Computed values

Calculations on an O atom (neighbours Ga at 1.87 Å (which has 3 O), Ga at 2.01 Å (5 O), In at 2.02 Å (4 O); 3.29 Å from the defect) at an O vacancy (charge +1; the missing O was bonded to 1 Ga and 3 Zn; nearest metals Ga at 1.8 Å, Zn at 2.5 Å, Zn at 2.5 Å, Zn at 2.7 Å and Zn at 3.7 Å) in amorphous InGaZnO4 of low density (5.24 g/cm³) with LAK on r2SCAN geometries (remark: not checked against measurements; a learned potential made the glass; this form is never the stable one in HSE06) yield a contact hyperfine parameter for O-17 of -56.8 MHz, a smallest-magnitude principal component of the oxygen-17 hyperfine interaction of -47.2 MHz, an intermediate-magnitude principal value of the ¹⁷O hyperfine tensor of -47.8 MHz and a largest-magnitude principal component of the oxygen-17 hyperfine interaction of -75.4 MHz. Calculations on an O atom (neighbours Ga at 1.82 Å (which has 3 O), Zn at 1.99 Å (4 O), Zn at 2.12 Å (4 O), In at 2.28 Å (6 O); 3.05 Å from the defect) at an O vacancy (charge +1; the missing O was bonded to 1 In and 2 Ga; nearest metals Ga at 1.8 Å, In at 2.3 Å, Ga at 3.0 Å, Zn at 3.1 Å and Ga at 3.4 Å) in amorphous In-Ga-Zn oxide (In:Ga:Zn = 1:1:2) with r2SCAN (remark: not checked against measurements; a learned potential made the glass; it may ionize in a larger cell; this form is never the stable one in HSE06) yield a contact hyperfine parameter for O-17 of -48.2 MHz, a smallest-magnitude principal component of the oxygen-17 hyperfine interaction of -41.6 MHz, an intermediate-magnitude principal value of the ¹⁷O hyperfine tensor of -41.6 MHz and a largest-magnitude principal component of the oxygen-17 hyperfine interaction of -61.5 MHz.